Computed values

| crystal | symmetry | case | functional | remark | result |
|---|---|---|---|---|---|
| β-Si$_{3}$N$_{4}$ | - | Li$_\text{i}$, net charge +1 e | HSE06 | rough, as an atom is too loosely held to be harmonic | Li–N bond-stretching stiffness for each of the 6 N atoms closest to Li -0.9 eV/Å² |
| periodic (100) heterostructure of rutile-structured TiO$_{2}$ and GeO$_{2}$ | - | 1 and 1 cation planes in turn, stress-free, space group Cmmm | HSE06 on r²SCAN+rVV10 geometries | not checked against measurements | calculated VBM–CBM gap 2.93 eV |
| gas-phase dissociation Cu(acac)(CO)⁺ → Cu(CO)⁺ + acac | - | acac: acetylacetonato | ωB97M-V//ωB97X-D3(BJ) | not checked against measurements | dissociation energy at 0 K 3.06 eV |
| indium phosphide (InP) | F-43m, cubic | In-site Si in the core of the 30° In-core Shockley partial, Burgers vector 1/6⟨112⟩, line along ⟨110⟩, glide plane (111), core structure: glide set, with its core atoms paired along the line, one defect per 16.7 Å of line | HSE06 on r²SCAN geometries | the same calculation in r2SCAN missed its lab check in Si; includes the potential of a charged line, which depends on the cell | defect–dislocation binding energy for q = +1, positive for attraction 0.74 eV |
| clean (100)-oriented TiN surface | - | reaction Ru(chd)(CO)3 → C9H7O3Ru* + H* (by C-H scission, on the surface's metal atoms; Ru(chd)(CO)3 = tricarbonyl(1,3-cyclohexadiene)ruthenium) at a full inhibitor layer of acetylacetone (enol) (bound by Hacac → C5H7O2* + ½ H2; 3.4 per nm²), 1.78 nm² supercell | rev-vdW-DF2//r²SCAN+rVV10 | not checked against measurements; from a constrained structure, not a true saddle | energy of the transition state with respect to the separated reactants 4.82 eV; ΔE$_{TS}$ = E$_{TS}$(with inhibitor) − E$_{TS}$(without inhibitor), best site on each surface 4.67 eV |
| IrBr$_{3}$⁺ + O + 2e⁻ channel in electron ionization of gaseous IrOBr$_{3}$ | - | - | ωB97M-V//ωB97X-D3(BJ) | not checked against measurements; a ground state's spin is unsure | thermodynamic threshold (T = 0 K) 13.08 eV |
| a-InGaZnO (In:Ga:Zn = 5:1:3) | - | O atom (bonded to 3 In and 1 Zn at 1.96 to 2.28 Å), quenched, defect-free, sample ID 1 | LAK on r²SCAN geometries | such values missed their lab check; a learned potential made the glass | electric quadrupole coupling constant C_Q of the O-17 nucleus -2.01 MHz |
| palladium arsenide (Pd$_{5}$As) | C2/m, monoclinic | structure optimized with r2SCAN, axes chosen so that c > b > a | r²SCAN + Boltzmann transport with a constant relaxation time | this method missed its lab check on Hall coefficients for a constant mean free path | direction-averaged ordinary low-field Hall coefficient R$_{H}$ at 295 K (negative for electrons) -0.794 ×10⁻¹⁰ m³/C |
| amorphous In-Zn oxide (In:Zn = 1:3) | - | O atom (bonded to 4 Zn; 3.06 Å from the defect) at an O vacancy holding one H (charge +1; as H on metal; the missing O was bonded to 4 Zn; nearest metals Zn at 1.7 Å, Zn at 2.0 Å, Zn at 2.4 Å, Zn at 2.6 Å and Zn at 3.4 Å) | LAK on r²SCAN geometries | such values missed their lab check; a learned potential made the glass; includes a lasting rearrangement of the glass | electric quadrupole coupling constant C_Q of the O-17 nucleus -2.00 MHz |
| surface reaction CCHCC_ads → CHC_ads + C2_ads over Mo(110) | - | - | optB88-vdW//rev-vdW-DF2 | not checked against measurements | energy change of the surface reaction, each species adsorbed on its own -1.03 eV |
| As dangling bond (backed by two Ga) with added Cl near the interface of Al2O3 on As-terminated GaAs(001) | - | top interface Al$_{2}$O$_{3}$/GaAs(001) with As termination, no. 1, 0.7 Å on the GaAs side | HSE06 | one site in one model; the site was built around H, so may be tight; a lower structure may be missing; the passivant doesn't stay bonded at the defect; the defect moves or rebonds away from this site; not checked against measurements | E$_{b}$(Cl) at constant q = 0 (vs. free Cl atom, E$_{b}$ > 0 means bound) 3.84 eV; energy cost of removing the bound Cl as a free atom with the Fermi energy at the valence band edge E$_{v}$ of GaAs 2.78 eV; energy released on binding a free Cl atom with the Fermi level in the middle of the GaAs band gap 3.41 eV; E$_{bind}$(Cl) (isolated-atom reference, exothermic positive, E$_{F}$ = E$_{CBM}$ of GaAs) 3.26 eV |
| the gas-phase ion-pair formation e⁻ + GaH(NMe2) → Ga(NMe2)⁺ + H⁻ + e⁻ | - | - | ωB97M-V//ωB97X-D3(BJ) | not checked against measurements | thermodynamic threshold (T = 0 K) 7.87 eV |
| pristine W(110) | - | reaction C2H3O2* + H2O → AcOH + OH* at a full inhibitor layer of acetic acid (bound by AcOH → C2H3O2* + ½ H2; 7.4 per nm²), 1.48 nm² supercell | r²SCAN+rVV10 | this method missed its lab check on layers' densities and losses; a higher saddle may lie on the way; an unconfirmed saddle | energy barrier with respect to the adsorbed state 2.31 eV; energy of the transition state with respect to the separated reactants 1.99 eV |
| WC | P-6m2 | free-standing 0.46 nm diameter [10-10] nanowire, 8 atoms per repeat, as W4C4 | RPBE on rescaled r²SCAN geometries | partly reconstructed from the ideal cut | smeared DOS at E$_{F}$ (Fermi level inside the gap) 0.0008 states/(eV atom) |
| the reaction Co(iPr-dad)2(g) + 2 SiH2I2(g) → CoSi2(s) + 2 CH3CH(CH3)NCCHNC(CH3)CH3(g) + 4 H2(g) + 4 I(g) | - | iPr-dad: 1,4-diisopropyl-1,4-diazabutadiene | ωB97M(2) with measured sublimation enthalpies and rev-vdW-DF2's formation energy of the solid | the same calculation in ωB97M-V missed its lab check | ΔH$_{rxn}$(298 K) 9.18 eV |
| clean surface of InGaZnO$_{4}$ in the amorphous phase | - | surface Ga atom (bonded to 3 O, and to N of the adsorbate; 1.9 Å below the adsorbate-free surface's top heavy atom) beside reacted Ti(NMe2)4 (split into C6H18N3Ti (on O and Zn) and C2H6N (on Ga)), coverage 0.86 × 10¹⁴ cm⁻² | HSE06 ΔSCF on r²SCAN+rVV10 geometries | its lab check passed, but had no case like this; one small patch, and a learned potential made the glass; other products may be lower | Ga 2p3/2 binding energy shift relative to the substrate peak -0.29 eV |
| reactant complex of the gas-phase oxidative addition Rh(hfac)(CO) + NH3 → RhH(hfac)(NH2)(CO) | - | singlet; hfac: hexafluoroacetylacetonate | PW6B95-D3(BJ)//ωB97X-D3(BJ) | not checked against measurements | enthalpy minus the summed enthalpies of the isolated reactants, all at 298 K -170.9 kJ mol⁻¹ |
| an O vacancy near the interface of Al2O3 on 4H-SiC(0001) | - | 3.1 Å into the amorphous Al2O3 from interface 2, the C face, (000-1), of 4H-SiC against Al2O3, at a site bonded to 3 Al | HSE06 | one site in one model; a nearby site is lower; a lower state of another sort isn't counted; this method missed its lab check | thermodynamic transition level ε(+1/0) relative to the 4H-SiC valence band maximum 1.53 eV; E$_{C}$ − E(+1/0) for 4H-SiC 1.60 eV; thermodynamic transition level ε(+1/0) relative to the valence band maximum of amorphous Al$_{2}$O$_{3}$ 3.70 eV; thermodynamic transition level (+1/0), energy below the conduction band minimum of amorphous Al$_{2}$O$_{3}$ 1.74 eV |
| wet chemical oxidation of the Si-Si bond in silicon (cluster model Si(OH)$_{3}$-SiH$_{3}$) by aqueous HO$_{2}$⁻ | - | 1 further explicit water, etchant at 1 mol/L, multistep oxidation | PBE0-D3(BJ)/SMD//B3LYP-D4 | this method missed its lab check; with so few waters the separated reactants lie too high, so the etchant seems too reactive | Gibbs free energy of activation ΔG‡ at 25 °C for the greatest climb from the reactants or any previously reached minimum 24.6 kJ mol⁻¹; log10 k (Eyring, per bond, k in s⁻¹, 25 °C, 1 M etchant) 8.5 |
| the reactant complex of the gas-phase oxidative addition PtCl2(CO) + CH3OH → PtH(CH3O)Cl2(CO) | - | singlet | PBE0-D3(BJ)//ωB97X-D3(BJ) | not checked against measurements | enthalpy minus the summed enthalpies of the isolated reactants, all at 298 K -143.2 kJ mol⁻¹ |
| Ru(0001), with a quarter layer of O in hcp hollows (2×2) | - | S atom (bonded to H and C, and to Ru of the surface; donating an H bond to O) of intact adsorbed HexSH, coverage 0.99 per nm² | r²SCAN+rVV10 | - | sulfur–hydrogen bond length 1.35 angstrom; sulfur–carbon bond length 1.83 angstrom; sulfur–ruthenium bond distance to the surface 2.40 angstrom; H···O distance as donor D in D–H···O 2.21 angstrom; height relative to the topmost heavy atom of the surface before adsorption 1.2 angstrom |
| rupture of the Si–N linkage upon OH⁻ attack on Si(NH$_{2}$)(OH)$_{2}$–NHSiH$_{3}$ (a molecular model of silicon nitride) in aqueous media | - | 3 added explicit waters, c(etchant) = 1 mol/L, along the associative path | ωB97M-V/SMD//B3LYP-D4 | this method missed its lab check | relative electronic energy of the pre-reactive complex (separated reactants set to zero) -78.8 kJ mol⁻¹; electronic energy of TS1 (Si–O bond formation) relative to the isolated reactants -23.2 kJ mol⁻¹; ΔE$_{el}$ (separated reactants → INT1 adduct) -71.0 kJ mol⁻¹; electronic energy of TS2 (H transfer) relative to the separated reactants -45.7 kJ mol⁻¹; ΔE$_{elec}$ of INT2 (adduct) vs. separated reactants -78.4 kJ mol⁻¹; electronic energy of the third transition state (hydrogen transfer) with respect to the separated reactants -68.7 kJ mol⁻¹ |
| Mg/Sn co-substituted wurtzite AlN with cation-site fractions of 12.5% Mg and 12.5% Sn | - | unstressed, disorder represented by a single Al$_{36}$Mg$_{6}$Sn$_{6}$N$_{48}$ quasirandom cell | LDA | - | open-circuit longitudinal sound velocity along the c axis 9.30 km s⁻¹ |
| wurtzite AlN alloyed with Zn at 2.08% of the metal sites and O at 2.08% of the non-metal sites | - | unstressed, disorder represented by a single Al$_{47}$ZnN$_{47}$O quasirandom cell | PBEsol | - | open-circuit longitudinal sound velocity along the c axis 10.70 km s⁻¹ |
| bare Cu(111) surface | - | surface Cu atom (bonded to 9 Cu, and to I of the adsorbate; level with the adsorbate-free surface's top heavy atom; one of 6 alike) beside intact adsorbed ZrI4, coverage 1.14 × 10¹⁴ cm⁻² | RPBE ΔSCF on r²SCAN+rVV10 geometries | its lab check passed, but had no case like this | Cu 2p3/2 binding energy (referenced to the Fermi level, calibrated to one measured line) 932.69 eV; Cu 2p3/2 binding energy shift relative to the substrate peak -0.12 eV |
| first transition state in the aqueous cleavage of the Si-Si bond of Si(SiH3)2(OH)-SiH3 (a cluster model of silicon) by water | - | 6 further explicit waters, in pure water, associative path; at this point: Si-O forms and 2 H transfers | ωB97M-V/SMD//B3LYP-D4 | - | Wiberg bond index (WBI) for the Si-Si bond to the departing group 0.46; q$_{IAO}$(central Si) 0.87 e; IAO charge q(Si) of the leaving atom -0.06 e; Wiberg index for the partially formed Si-O bond 0.58 |
| Al3Sc | Pm-3m | free-standing 1.02 nm thick (100) film, 5 atomic layers, both faces Al-terminated, with 6 Cl atoms/nm² adsorbed in an ordered layer on the top face, 300 K, current along [010] | RPBE on rescaled r²SCAN geometries | not checked against measurements | ballistic Landauer conductance per width 5.68 G₀/nm; Sharvin conductance per unit area 0.425 ×10¹⁵ S/m²; ballistic conductance per unit area relative to bulk 0.741; electrical conductivity normalized to the bulk value for the same constant relaxation time 0.587; ballistic conductance normalized to the clean-film value in the same crystallographic direction 0.790 |
| ScOsGe | P-62m | r2SCAN structure | r²SCAN + spin-orbit coupling | - | ρ₀λ product along a (constant mean free path approximation) 340 ×10⁻¹⁶ Ω m²; resistivity–mean free path product for transport along c, constant-λ approximation 13.1 ×10⁻¹⁶ Ω m²; ρ·λ (constant-MFP model, with ρ taken as 3/Tr σ) 36.6 ×10⁻¹⁶ Ω m² |
| isolated slab with 6 metal-atom layers built from bulk ferroelectric Pca21 ZrO$_{2}$ in the (010) orientation | - | c as the polar axis, uptake of 2 HF per surface in a 27 Å² cell | r²SCAN+rVV10 | not checked against measurements | surface energy γ (mean of both faces, relative to the crystal and free HF at 0 K) -0.81 J/m2; energy with respect to the bulk monoclinic (P21/c) phase and isolated HF at 0 K -191.5 meV per cation; energy of the uncleaved crystal above the bulk monoclinic phase (space group P21/c) 34.8 meV per cation; ΔE per adsorbed HF with respect to the clean film (negative when adsorption is favored) -2.430 eV |
| titanium silicide (TiSi$_{2}$) | Fddd, orthorhombic | S$_\text{i}$, most stable configuration, S on the site of a displaced Si atom, 5 Ti and 4 Si neighboring S, host Si left off lattice positions | r2SCAN | - | S Bader charge -1.12 e; V$_{Bader}$(S) 18.0 Å3 |
| a-InGaZnO (In:Ga:Zn = 1:1:2) | - | In atom (with a share of the trapped electrons; neighbours O at 2.10, 2.14, 2.20 and 2.43 Å; nearest metal Zn at 2.76 Å; 3.35 Å from the defect) at an O vacancy holding one H (charge -1; as H on metal; the missing O was bonded to 1 In, 1 Ga and 2 Zn; nearest metals Zn at 1.9 Å, Zn at 1.9 Å, In at 2.5 Å, Ga at 2.9 Å and In at 3.4 Å) | LAK ΔSCF on r²SCAN geometries | not checked against measurements; a learned potential made the glass; it may ionize in a larger cell; metals trap two of the electrons, and in HSE06 such forms are almost never as stable as charge +1; includes a lasting rearrangement of the glass; without the cell's charged background, about 0.2 eV higher per unit of positive charge | E$_{B}$(In 3d) − ⟨E$_{B}$(In 3d, defect-free film)⟩ -0.59 eV |
| a (110) superlattice of perovskite SrTiO3 and SrZrO3 | - | 1 and 1 cation planes in turn, stress-free, space group P21, pseudocubic axes a ≤ b | LDA | the same calculation in r2SCAN+rVV10 missed its lab check; the cell is polar, so this may be a frozen ferroelectric's response; omits the quantum motion that keeps real SrTiO3 non-polar | frequency of the a-polarised soft phonon 100 1/cm; soft phonon frequency for polarization along b 143 1/cm; soft-mode wavenumber along c 147 1/cm; relative weight of the soft mode in the phonon part of the permittivity (E ∥ a) 0.17; b-axis soft-mode contribution normalized to the b-axis ionic dielectric constant 0.14; soft-mode fraction of the ionic dielectric constant along c 0.25 |